Simulation summary

intermetallic Ta3NbNi4Ga4 [No. 215]; DFT-r2SCAN; mean atomic volume: 15.4 Å³ per atom
GaBNP [No. 26]; LAK; mean atomic volume: 12.1 Å³ per atom